With PBEsol, we obtain for La2LuSn [P4/mmm] a square-wire resistivity ρ (w = 8 nm, T = 300 K) of 74.6 micro-ohm cm.

Calculations on Zr6CoBi2 [P-62m] with PBEsol yield a square-wire resistivity ρ (w = 8 nm, T = 300 K) of 34.5 micro-ohm cm.

With PBEsol, we obtain for Th2Bi2AsSe [P4mm] a square-wire resistivity ρ (w = 8 nm, T = 300 K) of 26.4 micro-ohm cm.

Calculations on Pd2Si [P-62m] with PBEsol yield a square-wire resistivity ρ (w = 8 nm, T = 300 K) of 33.2 micro-ohm cm.